Calculated properties

* bare Ru(0001) slab, reaction Hf(NEtMe)4 → Hf(NEtMe)3* + NEtMe* (Hf(NEtMe)4 = tetrakis(ethylmethylamido)hafnium) at a full inhibitor layer of (dimethylamino)trimethylsilane (bound by SiMe3(NMe2) → SiC5H14N* + ½ H2; 1.9 per nm²), 1.57 nm² cell: rev-vdW-DF2//r2SCAN+rVV10 (remark: not checked against measurements; the inhibitors move aside, over an unknown barrier) energy change of reaction from isolated reactants to adsorbed products 1.14 eV
* isolated neutral Na–Sn atom pair, lowest electronic state found, relative to the separate atoms: scalar-relativistic Hartree-Fock (remark: not checked against measurements) pair interaction energy at an interatomic distance of 2 Å 2.280 eV, pair interaction energy at an interatomic distance of 2.2 Å 0.722 eV, pair interaction energy at an interatomic distance of 2.4 Å -0.149 eV
* bare (-111) surface of monoclinic HfO2, etch step *Hf + *OH + HBr(g) → *Hf-Br + H2O(g) (HBr turning OH into H2O; once the site has reacted with 1 HBr), 1.31 nm² cell: transition-state theory on ωB97M-V//r2SCAN+rVV10 (remark: not checked against measurements; the products lie above the transition state) log10 of the reaction rate per free site (s⁻¹) from the gas at 1 Torr and 600 °C 3.9, log10(k/s⁻¹) from the adsorbed state at 25 °C 9.1, log10(k/s⁻¹) from the adsorbed state at 250 °C 10.5, log10(k/s⁻¹) from the adsorbed state at 600 °C 11.3
* Bi adatom on Ta(110), unreacted with the surface: RPBE (remark: the same calculation in r2SCAN+rVV10 missed its lab check) single-atom adsorption strength relative to the gas-phase atom (higher = more strongly bound) 3.61 eV
* formation of RhH(CH3)Cl(CO) from RhCl(CO) and CH4 by gas-phase oxidative addition: r2SCAN-D4//ωB97X-D3(BJ) (remark: the same calculation in ωB97M-V missed its lab check on activation energies) activation enthalpy at 298 K relative to the separated reactants on the triplet surface 82.2 kJ mol⁻¹
* fivefold-coordinated site on GaF3(01-12), reaction GaCl2* + F* → Ga vacancy + GaFCl2(g) at a top Ga atom (originally bonded to 5 F), 2.01 nm² cell: HSE06-D3(BJ)//r2SCAN+rVV10 (remark: not checked against measurements; a state may be metastable) etch product desorption energy 3.25 eV
* interstitial H in amorphous Ga-Zn oxide (Ga:Zn = 1:1), 162-atom sample no. 3: DD-PBE0 + transition-state theory with r2SCAN prefactors (remark: a learned potential made the glass; the activation energy is too high, to judge by measurements; the highest saddle's energy is only estimated) common logarithm of the defect's effective diffusion coefficient in cm² s⁻¹, 100 °C, EF = EC, trapping at charge -1 included -33.1, common logarithm of the defect's effective diffusion coefficient in cm² s⁻¹, 200 °C, EF = EC, trapping at charge -1 included -26.2, common logarithm of the defect's effective diffusion coefficient in cm² s⁻¹, 300 °C, EF = EC, trapping at charge -1 included -21.7, common logarithm of the defect's effective diffusion coefficient in cm² s⁻¹, 400 °C, EF = EC, trapping at charge -1 included -18.5
* bromine transfer from adsorbed TaNBr2 to the N-terminated ε-TaN(10-11) surface to form adsorbed TaNBr: harmonic transition-state theory on optB88-vdW//rev-vdW-DF2 (remark: the same calculation in rev-vdW-DF2 missed its lab check on barriers) log10 of the forward rate constant in s⁻¹ at 200 °C 8.3, log10 of the forward rate constant in s⁻¹ at 300 °C 9.0, log10 of the forward rate constant in s⁻¹ at 400 °C 9.5, log10 of the reverse rate constant in s⁻¹ at 300 °C, per site at unit coverages 8.1
* reaction Ti(C2H5)CpCl2* → TiCpCl2* + C2H5* on Al-terminated Al3Ti(110): optB88-vdW//rev-vdW-DF2 (remark: the same calculation in rev-vdW-DF2 missed its lab check; a bond is so stretched that an adsorbate may be little more than its pieces; the barrier may be far too high, as the path may not begin at the reactant's lowest pose) forward activation barrier from the adsorbed reactant 0.85 eV
* CaCu5-type LaCu5 in P6/mmm: RPBE + Boltzmann transport (remark: the same calculation in r2SCAN missed its lab check) electrical resistivity due to phonon scattering at 673 K, current along a 78.2 μΩ cm, phonon-limited electrical resistivity along c at 673 K 31.1 μΩ cm, orientationally averaged phonon-limited resistivity at 673 K 51.9 μΩ cm
* bare α-Al2O3(0001), reaction AlMe3 → AlMe2* + Me* (dissociative adsorption), 1.37 nm² cell: r2SCAN+rVV10 (remark: not checked against measurements; the path is probably at a poor site) reaction energy ΔEr with respect to the isolated reactants -2.88 eV
* zinc blende ZnSe in F-43m, no. 216, phosphorus atom occupying a zinc lattice site (PZn), in the growth that favours it most, with chemical potentials relative to the elements of 0 eV for P and -1.5 eV for Zn: r2SCAN with HSE06 band edges (remark: not checked against measurements) formation energy at the VBM for charge state +2 0.57 eV, formation energy at the VBM for charge state +1 0.93 eV, formation energy at the VBM for charge state 0 2.41 eV, formation energy at the VBM for charge state -1 4.43 eV, formation energy at the VBM for charge state -2 7.07 eV, formation energy at the VBM for charge state -3 9.93 eV